DFT results

Ba2TiTaO6 (Fm-3m), at 1.5 GPa by hybrid DFT (HSE06) → calculated band gap 0.00 eV
hexagonal TeSe (P63/mmc) by PET-OMAD-S (machine-learned potential) → volume 25.3 Å³/atom
tetragonal CaAg6Sn2 (P4/mmm) by DFT (LDA) → formation energy -0.16 eV/atom
rhombohedral TiIn2AlO6 (R3), ε_biax = +1% in the (0001) plane by DFT (PBEsol) → volume 11.0 Å³/atom
tetragonal Na2H4InO4Br (P4/nmm) by hybrid DFT (HSE06) → calculated band gap 4.78 eV
orthorhombic YTaN2O (Ima2) by DFT (PBEsol) → static dielectric constant 146.1
MnP-type RuP, P = 8 GPa by DFT (PBEsol) → volume 12.7 Å³/atom
NbRhPtPd (P4mm) by hybrid DFT (HSE06) → formation energy -0.45 eV/atom
monoclinic LaMnO3 (C2/m) by DFT (PBEsol) (remark: not the ground state) → density of states within about 0.2 eV of the Fermi level 0.131 states/eV per atom, largest spin moment on one atom 3.015 μB; vs lab value: LaMnO3 (perovskite, Pnma): ordered moment 3.9 μB (for Mn)
trigonal ordered Zn0.5Cd0.5Se0.5Te0.5 (P3m1) by DFT (PBEsol) → lowest optical phonon at the zone centre (negative if imaginary) 38.34 cm⁻¹
AuF3 (C2/m), on the lattice of CuF3 by rev-vdW-DF2 (remark: doubtful: the result may have an error that comes from the set-up or the analysis) → reflectance at 589 nm 9.734 %, refractive index at 589 nm 1.619, extinction coefficient at 589 nm 0.561
rhombohedral KCu3V4O12 (R-3) by PBE+U → net magnetic moment 0.00 μB/atom
hexagonal RbKHgSb (P-6m2) by DFT (PBEsol) → density of states within about 0.2 eV of the Fermi level 0.616 states/eV per atom
tetragonal Mg2GaO4 (I4/mmm), with the lattice vectors of Mg2AlO4 by DFT (r2SCAN) → mean distance to the nearest neighbour 1.846 Å, mean distance from the Ga site to its 6 nearest neighbours 1.854 Å
tetragonal Mn4AuAl5 (P4/mmm) by TASK → net magnetic moment 1.25 μB/atom
PbI2, sheet, +0.5% biaxial strain in its plane by DFT (r2SCAN) → mean distance to the nearest neighbour 3.260 Å, height between the outermost atoms 3.701 Å, shortest distance from Pb to its first shell of neighbours 3.260 Å, longest distance from Pb to its first shell of neighbours 3.260 Å